First-principles data

Calculations on orthorhombic BiMnRu₂ [#71] with HSE12s yield a N(E) within ~0.4 eV of E_F of 0.322 states/eV per atom, a spin polarization near E_F of 40.32 % and a highest spin magnetic moment among all atomic sites of 4.407 Bohr magnetons.
Calculations on monoclinic CoNi₄Pd [#10] with rVV10 yield a net spin moment of 0.78 μ_B/atom.
With optB88-vdW, we obtain for tetragonal Cs₂H₄Pd [#136] (+3.6% uniaxial strain along [001]) an average volume per atom of 23.9 Å3/atom.
Calculations on rhombohedral RbScTe₂ [#166] with PET-OMat-S (machine-learned potential) yield an elastic constant C44 of 18.54 GPa, a polycrystalline Poisson's ratio ν (Hill average) of 0.248, a longitudinal sound velocity v_l (polycrystalline) of 3.377 km s⁻¹, a transverse elastic wave velocity in the polycrystal of 1.954 km s⁻¹ and a θ_D from elastic constants of 197.8 K.
Calculations on Ag5In [P-62m] with hybrid DFT (HSE06) yield an average volume per atom of 18.3 Å3/atom.
With DFT (r2SCAN), we obtain for Ga3AlSbAs3 [Amm2] an electron band mass of 0.10 m_e.
With DFT (PBEsol), we obtain for tetragonal MgN₄SnY₂ [#121] an incompressibility of 115 GPa.
With revM06, we obtain for orthorhombic MgSe₃Sr₂ [#71] (on the lattice of Ca2MgSe3) an onset energy of strong light absorption (abs. coeff. 10/μm) of 5.337 eV, a reflectance at 589 nm of 13.79 %, a real part of the complex refractive index at 589 nm of 2.182, an Im(ñ) at 589 nm of 0.000, a real part of the complex refractive index at 193 nm of 3.045 and an Im(ñ) at 193 nm of 1.082.
With MACE-MPA-0 (machine-learned potential), we obtain for CsKNaP [P-3m1] a Hill shear modulus of 8.84 GPa, an E_VRH of 21.83 GPa, an elastic constant C11 of 34.76 GPa, an elastic constant C12 of 9.73 GPa, an elastic constant C13 of 6.62 GPa and an elastic constant C33 of 16.79 GPa.
With DFT (LDA), we obtain for orthorhombic plumbic oxide [#58] (remark: doubtful: the gap is so narrow that the bands may be crossed or inverted) a calculated E_gap of 0.05 eV. As measured, PbO2 (β, P42/mnm) has an optical gap of 1.7 eV.
Calculations on WCo2 [Fd-3m] with DFT (LDA) yield a N(E) within ~0.2 eV of E_F of 1.614 states/eV per atom and a highest spin magnetic moment among all atomic sites of 0.000 Bohr magnetons.
Calculations on Sr5EuMg2Ag4 [I4/mmm] with DFT (PBEsol) yield a softest optical mode frequency at q = 0 (negative if unstable) of 40.31 cm-1.